Computed values

Crystal	Space group	Theory	Result
TlBe2(BO3)F2	R32	r²SCAN + SOC	spin-orbit-induced spin splitting in the valence band 2 meV; spin splitting ΔCB 0.00 meV
SrLaAgS3	Pnma	r²SCAN + SOC	spin-orbit-induced spin splitting in the valence band 0.00 meV; k-linear spin-splitting coefficient of the valence band 0.00 eV Å; spin splitting ΔCB 0.00 meV; spin-splitting parameter α of the conduction band 0.00 eV Å
PbAc3Ga5O14	P321	r²SCAN + SOC	spin-orbit-induced spin splitting in the valence band 35 meV; spin splitting ΔCB 0.00 meV
CsYZnTe2Se	Cmcm	r²SCAN + SOC	spin-orbit-induced spin splitting in the valence band 0.00 meV; k-linear spin-splitting coefficient of the valence band 0.00 eV Å; spin splitting ΔCB 0.00 meV; spin-splitting parameter α of the conduction band 0.00 eV Å
LiTl2SbSe4	I-4	r²SCAN + SOC	spin-orbit-induced spin splitting in the valence band 2 meV; spin splitting ΔCB 42 meV
AgBSe2	I-42d	r²SCAN + SOC	spin-orbit-induced spin splitting in the valence band 55 meV; k-linear spin-splitting coefficient of the valence band 0.61 eV Å; spin splitting ΔCB 0.00 meV
C9H15N5O3	P-1	r²SCAN + SOC	spin-orbit-induced spin splitting in the valence band 0.00 meV; k-linear spin-splitting coefficient of the valence band 0.00 eV Å; spin splitting ΔCB 0.00 meV; spin-splitting parameter α of the conduction band 0.00 eV Å
K4Sr2TiP4	Cc	r²SCAN + SOC	spin-orbit-induced spin splitting in the valence band 0.00 meV; spin splitting ΔCB 1 meV
KNaTe	Pnma	r²SCAN + SOC	spin-orbit-induced spin splitting in the valence band 0.00 meV; k-linear spin-splitting coefficient of the valence band 0.00 eV Å; spin splitting ΔCB 0.00 meV; spin-splitting parameter α of the conduction band 0.00 eV Å
Si	P2221	r²SCAN + SOC	spin-orbit-induced spin splitting in the valence band 0.00 meV; spin splitting ΔCB 0.00 meV
C13H17ClN4O3	P-1	r²SCAN + SOC	spin-orbit-induced spin splitting in the valence band 0.00 meV; k-linear spin-splitting coefficient of the valence band 0.00 eV Å; spin splitting ΔCB 0.00 meV; spin-splitting parameter α of the conduction band 0.00 eV Å
C15H14Cl2N2O2	P-1	r²SCAN + SOC	spin-orbit-induced spin splitting in the valence band 0.00 meV; k-linear spin-splitting coefficient of the valence band 0.00 eV Å; spin splitting ΔCB 0.00 meV; spin-splitting parameter α of the conduction band 0.00 eV Å
BaCaPtO3	C2/m	r²SCAN + SOC	spin-orbit-induced spin splitting in the valence band 0.00 meV; k-linear spin-splitting coefficient of the valence band 0.00 eV Å; spin splitting ΔCB 0.00 meV; spin-splitting parameter α of the conduction band 0.00 eV Å
CsRb2SrCl5	Immm	r²SCAN + SOC	spin-orbit-induced spin splitting in the valence band 0.00 meV; k-linear spin-splitting coefficient of the valence band 0.00 eV Å; spin splitting ΔCB 0.00 meV; spin-splitting parameter α of the conduction band 0.00 eV Å
Ba3(AsO4)2	R-3m	r²SCAN + SOC	spin-orbit-induced spin splitting in the valence band 0.00 meV; k-linear spin-splitting coefficient of the valence band 0.00 eV Å; spin splitting ΔCB 0.00 meV; spin-splitting parameter α of the conduction band 0.00 eV Å
Hg3GeTe2F6	P-3m1	r²SCAN + SOC	spin-orbit-induced spin splitting in the valence band 0.00 meV; k-linear spin-splitting coefficient of the valence band 0.00 eV Å; spin splitting ΔCB 0.00 meV; spin-splitting parameter α of the conduction band 0.00 eV Å
SrBr2·6H2O	P321	r²SCAN + SOC	spin-orbit-induced spin splitting in the valence band 2 meV; spin splitting ΔCB 0.00 meV
BiSe2	C2/m	r²SCAN + SOC	spin-orbit-induced spin splitting in the valence band 0.00 meV; k-linear spin-splitting coefficient of the valence band 0.00 eV Å; spin splitting ΔCB 0.00 meV; spin-splitting parameter α of the conduction band 0.00 eV Å
CsHfPS5	P-1	r²SCAN + SOC	spin-orbit-induced spin splitting in the valence band 0.00 meV; k-linear spin-splitting coefficient of the valence band 0.00 eV Å; spin splitting ΔCB 0.00 meV; spin-splitting parameter α of the conduction band 0.00 eV Å
BaMoO4Cl	C2/m	r²SCAN + SOC	spin-orbit-induced spin splitting in the valence band 0.00 meV; k-linear spin-splitting coefficient of the valence band 0.00 eV Å; spin splitting ΔCB 0.00 meV; spin-splitting parameter α of the conduction band 0.00 eV Å
Cs3InSb2	Ibam	r²SCAN + SOC	spin-orbit-induced spin splitting in the valence band 0.00 meV; k-linear spin-splitting coefficient of the valence band 0.00 eV Å; spin splitting ΔCB 0.00 meV; spin-splitting parameter α of the conduction band 0.00 eV Å
C5H13KN2O9P2	P-1	r²SCAN + SOC	spin-orbit-induced spin splitting in the valence band 0.00 meV; k-linear spin-splitting coefficient of the valence band 0.00 eV Å; spin splitting ΔCB 0.00 meV; spin-splitting parameter α of the conduction band 0.00 eV Å
C13H8Br2INO	P-1	r²SCAN + SOC	spin-orbit-induced spin splitting in the valence band 0.00 meV; k-linear spin-splitting coefficient of the valence band 0.00 eV Å; spin splitting ΔCB 0.00 meV; spin-splitting parameter α of the conduction band 0.00 eV Å
FrVN2	Fd-3m	r²SCAN + SOC	spin-orbit-induced spin splitting in the valence band 0.00 meV; k-linear spin-splitting coefficient of the valence band 0.00 eV Å; spin splitting ΔCB 0.00 meV; spin-splitting parameter α of the conduction band 0.00 eV Å